First-principles data

## Al4Y3 (space group Cmcm, no. 63)
DFT-r2SCAN results
reflectance (450 nm): 45 %
reflectance (550 nm): 49 %
reflectance (633 nm): 49 %
reflectance (650 nm): 49 %

## FePt (iron platinum) (space group C2/m, no. 12)
DFT-r2SCAN results
calculated band gap: 0.00 eV
experiment: FePt (P4/mmm): band gap = 0 eV (metallic, no gap)

## BiI6Nd (space group C2, no. 5)
r2SCAN+rVV10 results
remark: 4f levels left out
energy above hull: 26 meV/atom
density: 5.23 g/cm³
formation energy with spin-orbit coupling: -1.015 eV/atom

## Al3Hf2Ti (space group P6_3/mmc, no. 194)
DFT-r2SCAN results
interband ε2 (0.5 eV): 61
interband ε2 (0.75 eV): 40
interband ε2 (1 eV): 44
interband ε2 (1.25 eV): 34
interband ε2 (1.5 eV): 28
interband ε2 (2 eV): 20

## Y6Al2Sn (space group Immm)
DFT-r2SCAN results
nearest neighbours (Al–Al): 2.59 Å
nearest neighbours (Y–Al): 2.97 Å
nearest neighbours (Y–Sn): 3.24 Å

## ordered PuBr1.5Cl0.5 (space group C2/m, no. 12)
r2SCAN+rVV10 results
volume: 31.7 Å³/atom

## Ru5SiV4 (space group P4/mmm, no. 123)
DFT-r2SCAN results
absorption of a small sphere in water (400 to 700 nm): 7.2 μm²/μm³
absorption of a small sphere in water (700 to 1350 nm): 4.0 μm²/μm³

## AgAl4Ca2Ga3 (space group P-4m2, no. 115)
DFT-r2SCAN results
mean Bader basin volume (Ca): 14.7 Å³
mean Bader basin volume (Ag): 26.8 Å³
mean Bader basin volume (Ga): 30.0 Å³
mean Bader basin volume (Al): 13.3 Å³

## Br6RbTl2U (space group R3, no. 146)
r2SCAN+U shifted to the HSE06 gap results
refractive index at long wavelengths: 1.83
electronic permittivity: 3.36
refractive index at 589 nm: 1.90
birefringence at long wavelengths: 0.019
birefringence at 589 nm: 0.021
Abbe number: 16

## Mg14NbZn (space group P-6m2)
DFT-r2SCAN results
states at the Fermi level per eV per atom of its element (Nb 4d): 1.54
states at the Fermi level per eV per atom of its element (Zn 3d): 0.004

## O11P2V3 (space group P2_1/c, no. 14)
r2SCAN+U shifted to the HSE06 gap results
refractive index at 589 nm (along b): 2.01
refractive index at 589 nm (at 35° from a): 2.05
refractive index at 589 nm (at 36° from c): 2.25

## Au5Zn3 (space group Immm, no. 71)
DFT-r2SCAN results
formation energy: -0.17 eV/atom